Calculated properties

With DD-RSH-CAM, we obtain for substitutional Ca on the Al site in InAlP₂ (P4̄m2, #115) a closest calcium–phosphorus distance, charge state 0 of 2.70 angstrom, a displacement of Ca from the lattice site in charge state 0 of 0.29 angstrom, a closest calcium–phosphorus distance, charge state -1 of 2.69 angstrom and a displacement of Ca from the lattice site in charge state -1 of 0.02 angstrom.